Computed values

| compound | space group | method | median optical excitation energy [eV] |
|---|---|---|---|
| Ba3SiS3O2 | No. 35 | r2SCAN meta-GGA | 7.255 |
| Bi2TaNbO8 | No. 3 | HSE06 hybrid DFT | 7.495 |
| KAlSeS | No. 5 | MVS | 7.904 |
| LiAgAl2Sn2Se8 | No. 44 | Hartree-Fock | 11.57 |
| Hf2TiS3Se3 | No. 146 | rev-vdW-DF2 | 1.876 |
| Zn2SnSe3S | Cm | HSEsol | 6.006 |
| PbMgSnSe3 | C2 | r²SCANh | 3.579 |
| Sn4Hg2S3Te3 | No. 6 | DFT (PBEsol) | 1.923 |